Calculated properties

Formula	Theory	Remark	Shortest Ti–Si bond length between adsorbate and surface [Å]	Shortest bond from adsorbate Ti to surface Ti [Å]	Shortest C–Ti bond length between adsorbate and surface [Å]	Shortest H–Ti bond length between adsorbate and surface [Å]	Shortest O–Ti bond length between adsorbate and surface [Å]	d_max(C-C) within the adsorbate [Å]
Ti(CH3CH(CH2)O)(CH3CH(CH3)O)3 adsorbed on Si/Ti-terminated Ti5Si3(0001)	rev-vdW-DF2	the program warned about an electronic state	2.44	3.08	2.39	2.12	1.93	1.58